Simulation summary

Task: estimate the r2SCAN+rVV10 shifted to the HSE06 gap result for TiCuKBr₆ (space group C2, #5).
Answer: n (E ∥ b, λ = 589 nm) 2.80, 589 nm refractive index for polarization 3° off the c-axis 2.35 and refractive index (589 nm, nearly ⊥ bc plane) 3.38

Task: estimate the r2SCAN meta-GGA result for MgRhPd2B (space group P4/mmm).
Answer: E_form -0.51 eV per atom

Task: estimate the r2SCAN meta-GGA result for La2PdAu3Ga4 (space group P-4m2).
Answer: per-atom electron population of the occupied La(5d) states 2.1, occupied La 5d band centre relative to E_F -2.50 eV, per-atom electron population of the occupied La(4f) states 0.2, occupied La 4f band centre relative to E_F -1.95 eV, per-atom electron population of the occupied Pd(4d) states 9.3 and occupied Pd 4d band centre relative to E_F -3.17 eV

Q: What does r2SCAN meta-GGA give for AgTaP₂O₈ (space group C2/m, #12) (remark: elastically unstable)?
A: The C11 is 104 GPa, the C12 is 54.1 GPa, the C13 is 26.7 GPa, the C22 is 170 GPa, the C23 is 26.7 GPa and the C33 is 41.0 GPa.

Q: What does r2SCAN meta-GGA give for PbBi₆O₂₀P₄ (space group P1̄, #2)?
A: The bulk modulus B_0 is 67 GPa.

Task: estimate the r2SCAN meta-GGA result for Sc2HfRu3 (space group P4/mmm).
Answer: unsigned quadrupole coupling constant (QCC) of Hf 80.0 MHz and highest ν_NQR(Hf) 17.1 MHz

Q: What does r2SCAN meta-GGA give for Ni₂CaSi₂ (space group P4/nmm, #129)?
A: The perceptual lightness L* is 80, the CIELAB red-green coordinate a* is 3, the b* coordinate in CIELAB colour space is 10 and the C*_ab is 11.

Task: estimate the r2SCAN meta-GGA result for Ir₃Zr₅ (space group P6₃/mcm, #193).
Answer: electronic density of states at the Fermi level N(E_F) 0.83 per eV per atom